fourfold vacancy beside Al in polar HfO2 at Δμ(O) = −3 eV / VASP (PBEsol, Makov-Payne) / relaxation energy of the first electron 1.13 eV / optical depth of the first electron 2.59 eV / correlation energy U 0.148 eV